Calculated properties

Within G0W0@r2SCAN, SrAl2Sb2O7 in R-3 is found to have a calculated band gap by G0W0 of 5.63 eV. Within r²SCAN, 2H-LiS$_2$Ta is found to have a binding energy of a hydrogen-like donor of 38.5 meV, an orbital radius of a hydrogen-like donor of 13.4 Å and a static permittivity that screens a point charge of 13.8. Within r²SCAN, the (111) surface of OsGe2 in C2/m is found to have a surface energy of 1.46 J/m2. BiP5 in P21/m was studied in r2SCAN+rVV10, where its density equals 4.64 g/cm³, its energy above competing phases equals 33 meV/atom, its cohesive energy equals 3.35 eV/atom and its states at Fermi level equals 0.03 per eV per atom. AgKSe in P4/nmm, no. 129 was studied in r2SCAN+rVV10, where its bulk modulus equals 34 GPa. CuPb$_7$Sn$_{24}$Te$_{32}$ in R3m, no. 160 was studied in r²SCAN, where its bulk modulus equals 30 GPa. Within r²SCAN, Eu2IrH4 in I4/mmm is found to have a density of 8.17 g/cm³, an energy above competing phases of -7 meV/atom, a cohesive energy of 3.66 eV/atom and a states at Fermi level of 0.29 per eV per atom. Within r²SCAN, Al$_5$Fe$_9$La$_6$(001) in I4/mcm, no. 140 (remark: on (001), next to La) is found to have a barrier to splitting adsorbed N2 in r2SCAN of 1.21 eV and a transition-state energy for splitting N2 in r2SCAN of -2.525 eV. Ba$_{24}$Ge$_7$O$_{40}$W in I$\bar{4}$m2, no. 119 was studied in r2SCANh, where its density equals 6.14 g/cm³ and its energy above competing phases equals 40 meV/atom. Within r²SCAN, HT-GePtTi in Pnma, no. 62 is found to have an energy of formation of -0.84 eV/atom. Within r2SCAN+rVV10, Cd(NO3)(OH)·H2O in Pbca is found to have a density of 3.46 g/cm³, an energy above competing phases of -8 meV/atom and a cohesive energy of 3.66 eV/atom. Within HSEsol, Ag$_7$Br$_{48}$Cs$_{16}$Nd$_8$Sr in Fm$\bar{3}$m, no. 225 is found to have an energy of formation of -1.77 eV/atom.